Computed values

Task: estimate the DFT-r2SCAN result for Cu2 Mg3 Pt1 (space group P-3m1).
Answer: density of states at the Fermi level 0.31 per eV per atom